Simulation summary

formula  space group  case  functional  remark  result
W4Mo2C3  Cm  (010) surface, 9.0 Å film  HSE06  -  calculated energy gap 0.00 eV
Hf3Mn2Ir  P4/mmm  substitutional Mo impurity at the Hf site (Mo_Hf) (next to 6 Hf and 8 Mn), 16.7% Mo  r2SCAN  -  a 3.146 Å; c 9.482 Å; mean dopant-site bond length (CN = 14) 2.864 Å; ΔV_atom/V_atom -3.249 %
LaZrGe  P4/nmm  neutral Zr self-interstitial (Zr_i), 24-atom cell  PBEsol  -  average DOS within approximately ±0.4 eV of the Fermi level 0.969 states/eV per atom
NbVO5  P4/nmm  (100) surface plane, 13.5 Å film  r2SCAN  -  ionisation energy 7.89 eV
Ca2Cu3Ga  P63/mmc  neutral Ca monovacancy (V_Ca), 36-atom cell, from the pure elements  HSE06  doubtful: it includes the strain energy of another functional's geometry  E_f 0.95 eV
Pd4AgO8  C2/m  substitutional F impurity at the O site (F_O) (site 2 of 3), 1 in 16  r2SCAN  -  average DOS within approximately ±0.4 eV of the Fermi level 0.389 states/eV per atom
TiRh6Al5  Cmmm  neutral Rh monovacancy (V_Rh) (next to 7 Al and 1 Ti), 36-atom cell  r2SCAN  -  mean radial displacement of the defect's first coordination shell (positive outward) -0.098 Å; largest displacement of a host atom 0.128 Å
In6PAs2Sb3  P3m1  substitutional Te impurity at the As site (Te_As) (site 2 of 2), 1 in 6  r2SCAN  -  a 4.496 Å; c 21.90 Å; mean dopant-site bond length (CN = 4) 2.944 Å; ΔV_atom/V_atom 1.968 %